Calculated properties

Calculations on Pt transport along the (10-11)/[1-210] symmetric tilt grain boundary in hexagonal close-packed Ru with r²SCAN (remark: this method missed its lab check) yield an energy of the segregated solute minus that at its most stable site in bulk Ru of -0.07 eV.